Simulation summary

When the neutral point defect v_Ni in hexagonal CuNiSb₂Sr₂ [P6̄m2] (24-atom supercell, elemental reference states) is calculated with DFT (PBEsol), the formation energy is 0.09 eV. We ran r2SCAN meta-GGA on PuZn2 [Fd-3m] and found that its D(E) averaged from about 0.4 eV below to about 0.4 eV above E_F is 1.238 states/eV per atom, its electron spin polarization in an energy window around E_F is 57.02 % and its highest spin moment of any atom is 5.282 μ_B. When the neutral point defect v_O (3-fold site) in rhombohedral BiO₆Ru₂Sc [R3] (30-atom supercell, elemental reference states) is calculated with SevenNet-l3i5 (machine-learned potential), the formation energy is 3.85 eV. When the neutral point defect v_Ir (next to 5 Ir and 7 Rh) in triclinic Ir₂Rh₃ [P1̄] (calculated in a cell of 30 atoms) is calculated with DFT-LDA, the D(E) averaged from about 0.4 eV below to about 0.4 eV above E_F is 1.205 states/eV per atom. We ran r2SCAN meta-GGA on the point defect P_O (site 1 of 4) in mullite-type Bi₂Fe₄O₉ (1 in every 18 substituted) (remark: not the ground state; doubtful: the run may have ended in a false, metastable or unconverged electronic or spin state) and found that its cell length a is 8.137 angstrom, its b lattice parameter is 8.474 angstrom, its unit-cell parameter c is 6.046 angstrom, its mean distance between the dopant and its 2 nearest neighbours is 2.033 angstrom and its volumetric strain based on volume per atom is 1.291 %. We ran DFT (PBEsol) on the (101̄1) surface of rhombohedral Ag₂Al₂Cu [R3̄m] (9.9 Å thin film) and found that its D(E) averaged from about 0.2 eV below to about 0.2 eV above E_F is 0.327 states/eV per atom. We ran r2SCAN meta-GGA on a neutral Cu-on-Ga antisite in CuGaSnSe4 [I-4] (35-atom cell) and found that its mean outward relaxation of the nearest neighbours around the defect is -0.036 angstrom and its maximum host-atom displacement is 0.067 angstrom. When a nanosheet of rhombohedral S₈VZr₃ [R3̄m] (1L) is calculated with r2SCAN+rVV10, the D(E) averaged from about 0.2 eV below to about 0.2 eV above E_F is 0.280 states/eV per atom, the electron spin polarization in an energy window around E_F is 99.12 % and the highest spin moment of any atom is 1.156 μ_B.